Simulation summary

## YbZn₂ (space group Imma)
r2SCAN results
calculated band gap: 0.0 eV